Computed values

Aurivillius-phase SrBi2Ta2O9 (space group Cmc21), Mn on Sr's site by HSE06 → r_min(Mn–O), charge state q = +1 1.93 Å, off-centre displacement of the Mn atom at charge +1 0.97 Å, r_min(Mn–O), charge state q = 0 2.19 Å, off-centre displacement of the Mn atom at charge 0 0.42 Å
HfO2 (space group P42/nmc), interstitial Mn by DD-RSH-CAM (remark: this charge state isn't settled) → r_min(Mn–O), charge state q = +7 1.80 Å, r_min(Mn–O), charge state q = +6 1.80 Å, r_min(Mn–O), charge state q = +3 1.87 Å, r_min(Mn–O), charge state q = +2 2.08 Å, r_min(Mn–O), charge state q = +1 2.15 Å, r_min(Mn–O), charge state q = 0 2.15 Å
ordered inverse spinel O4SnZn2 (space group P4122), Mn substituting for Zn (Mn_Zn), 4a site, CN = 6 (O), d_avg = 2.13 Å by r2SCAN (remark: this charge state isn't settled) → r_min(Mn–O), charge state q = +2 1.90 Å, off-centre displacement of the Mn atom at charge +2 0.11 Å, r_min(Mn–O), charge state q = +1 1.97 Å, off-centre displacement of the Mn atom at charge +1 0.10 Å
cuprite (Cu2O), Mn in an interstitial position (Mn_i) by DD-RSH-CAM (remark: this charge state isn't settled) → r_min(Mn–O), charge state q = +3 1.95 Å, r_min(Mn–O), charge state q = +2 2.12 Å